When PtIn15Se16S8 in Cm is calculated with r2SCAN+rVV10 (remark: the magnetic order is undecided), the maximum atomic magnetic moment μ_max is 0.28 μ_B, the μ_0M_s is 0.01 T and the magnetic energy difference ΔE = E_other − EFM (lowest-energy other order) is 0.0 meV per magnetic atom.
When AgCuHgSnTe4 in I-4 is calculated with r2SCAN+rVV10, the ρ is 6.61 g/cm^3, the formation energy ΔEcp relative to the most competing phases is 10 meV atom⁻¹ and the cohesive energy is 2.85 eV/atom.
When TiPt2Cu in P4/mmm is calculated with r2SCAN+rVV10, the modulus of rigidity is 64 GPa and the E is 176 GPa.
We ran r2SCAN+rVV10 on a (10-2)-oriented surface of LaP7 in P2_1/c (remark: may be polar) and found that its γ_surf is 0.95 J m⁻².